First-principles data

Calculations on BaTiGe in P4/nmm (biaxially strained by -1.6% in the (001) plane) with SevenNet-l3i5 (machine-learned potential) yield a volume per atom of 30.9 Å³ per atom.
Calculations on Ba2SrTi3O9 in P-3m1 with SevenNet-l3i5 (machine-learned potential) yield a volume per atom of 12.8 Å³ per atom.